free-standing Hf0.5Zr0.5O2 slab (parent phase: antipolar orthorhombic Pbca, orientation: (211), cation layers: 3), bare slab with cations ordered in alternating Hf and Zr planes, Miller indices for a 10.0 × 5.2 × 5.1 Å cell by LDA on r2SCAN+rVV10 geometries (remark: not checked against measurements) => surface energy (mean of both faces) 1.49 J/m², energy relative to the bulk monoclinic (P21/c) phase 727.4 meV per cation, energy of the crystal that it was cut from relative to the bulk monoclinic (P21/c) phase 26.8 meV per cation, magnitude of the difference between its faces' vacuum levels 0.01 eV
free-standing (101) slab of tetragonal (P42/nmc) HfO2 with 3 cation layers, orientation given for a 3.6 × 3.6 × 5.2 Å bulk cell, each surface carrying 4 adsorbed H2O per 45 Å² by r2SCAN on r2SCAN+rVV10 geometries (remark: the same calculation in r2SCAN+rVV10 missed its lab check; it may have no barrier to the lower form; only metastable) => surface energy (mean of both faces, relative to the crystal and free H2O at 0 K) -0.33 J/m², energy change from the bare film (per H2O taken up, negative if favorable) -1.139 eV
a free-standing (100) film of 8 cation layers cut from tetragonal (P42/nmc) ZrO2, indexed on a 3.6 × 3.6 × 5.2 Å cell, with 1 × (O added as a peroxide) on each face per 37 Å² cell by r2SCAN on r2SCAN+rVV10 geometries (remark: not checked against measurements; it may have no barrier to the lower form; only metastable) => surface energy (mean of both faces, relative to the crystal and free O2 at 0 K) 1.65 J/m², energy relative to the bulk monoclinic (P21/c) phase and free O2 at 0 K 559.9 meV per cation, magnitude of the difference between its faces' vacuum levels 0.00 eV
cobalt silicide CoSi (P213, cubic), (301) surface plane, outer planes as cut: Co/Si/Si/Si2 at depths of 0.0/0.3/0.4/0.6 Å by rev-vdW-DF2 (remark: not checked against measurements) => surface energy (at mid-range chemical potentials) 2.52 J/m², surface energy (Si-poor limit) 2.63 J/m², surface energy (Si-rich limit) 2.41 J/m²